Within r²SCAN, Cu4NaS3 (space group R-3m) is found to have a D_calc of 4.85 g/cm³, a formation energy with respect to competing phases of 4 meV/atom, an atomisation energy per atom of 3.67 eV atom⁻¹ and an electronic density of states at the Fermi level N(E_F) of 0.49 per eV per atom.
KNbAs2O8 (space group C2/c) was studied in r²SCAN+rVV10, where its D_calc equals 3.67 g/cm³, its formation energy with respect to competing phases equals 16 meV/atom and its atomisation energy per atom equals 5.01 eV atom⁻¹.
Within r²SCAN+rVV10, NaLi2AlF6 (space group P21) (no spin) is found to have a D_calc of 3.08 g/cm³ and an atomisation energy per atom of 4.81 eV atom⁻¹.
W3TaO8 (space group P3m1) was studied in r²SCAN, where its D_calc equals 10.63 g/cm³, its formation energy with respect to competing phases equals 64 meV/atom, its atomisation energy per atom equals 6.83 eV atom⁻¹ and its electronic density of states at the Fermi level N(E_F) equals 0.36 per eV per atom.